DFT results

Crystal & Symmetry & Method & Average nearest-neighbor distance at the 6-coordinate Na site [angstrom] \\
\hline
I6 Na2 Rb1 Tl3 & C2/m, #12 & HSE06 & 3.341 \\